Simulation summary

At the r²SCAN+rVV10 level, Rb2AcUSe4 (P2/m) shows an E_form of -1.84 eV atom⁻¹.
According to r2SCAN, Ta4VRu5 (P4/mmm) has a worst-axis resistivity scaling figure of merit ρ0 × λ of 15.5 ×10⁻¹⁶ Ω m².